| Formula | Functional | Remark | Result |
|---|---|---|---|
| amorphous La2O3–BaO (37.9 mol% La2O3, 62.1 mol% BaO) | r2SCAN+rVV10 | a learned potential made the glass | density ρ 5.760 g/cm³; Young's modulus E 49.5 GPa; average cation coordination number 5.70; mean nearest-neighbour bond distance 2.544 Å; E_form -3.28 eV atom⁻¹ |
| amorphous Ge15As22Se63 (at.%) | a learned potential | - | density ρ 4.053 g/cm³; number density n 31.65 atoms/nm³; mean coordination number (MCN) 2.527 |